We ran PBEsol+D3(BJ) on Ba3Sr3Pb2O2 in P-4m2 (remark: doubtful: it includes the strain energy of another functional's geometry) and found that its heat of formation is -1.63 eV/atom.
When a 2D sheet of α-molybdenum(III) chloride (1 monolayer) is calculated with LDA (remark: doubtful), the ionization energy is 5.32 eV.